AlAsSiS [P3m1] (+1% biaxial strain in the (0001) plane) was studied in RS-DDH, where its onset of strong absorption (10 per μm) equals 3.161 eV, its reflectance at 589 nm equals 24.16 %, its refractive index at 589 nm equals 2.933, its extinction coefficient at 589 nm equals 0.000, its refractive index at 193 nm equals 2.271 and its extinction coefficient at 193 nm equals 1.942. Within HSE06+D3(BJ), C5H10N2O5 [C2/c, no. 15] (pressure: 0.5 GPa) is found to have a computed band gap of 6.4 eV. ScTaMoIr [F-43m, no. 216] was studied in PET-OMat-S (machine-learned potential), where its longitudinal speed of sound in a polycrystal equals 4.885 km/s, its transverse speed of sound in a polycrystal equals 2.530 km/s and its elastic Debye temperature equals 329.8 K. Within r²SCAN, AuAgGa2 [Cmcm] is found to have a density of states within about 0.2 eV of the Fermi level of 0.292 states/eV per atom. Within r²SCAN+rVV10, V2OH2F2 [C2/c, no. 15] (shear strain of +1.2% between the [010] and [001] directions) (remark: doubtful) is found to have a hole mass (harmonic mean over directions) of 3.785 m_e. Within OFR2, Zn2HfSiO6 [R3, no. 146] is found to have a mean electron mass of 0.36 electron masses. PtAu5 [C2/m] was studied in optPBE-vdW, where its energy of formation equals 0.0 eV per atom. Within LDA, ordered RuRhCuAl0.5Ga0.5 [P4mm, no. 99] is found to have a density of states within about 0.2 eV of the Fermi level of 1.246 states/eV per atom.